Calculated properties

| formula | system | theory | remark | r(Zr_attacked–O_leaving) [Å] | distance between the attacked Zr and the O of the molecule [Å] | distance d(O–H) between the molecule's O and the H being transferred [Å] | distance between the leaving O and the transferred H [Å] |
|---|---|---|---|---|---|---|---|
| non-crystalline ZrO₂ | reaction Zr-O + H2O → Zr-OH + H-O of one molecule with one Zr-O bond, once the molecule has reacted with one 1.99 Å bond between the attacked Zr (bonded to 6 O) and the leaving O (bonded to 2 Zr, bond angle 119°), selected for its low transition state | r²SCAN+rVV10 | a learned potential made the glass; other bonds change too; the attacked bond doesn't fully break | 2.23 | 2.17 | 1.76 | 0.99 |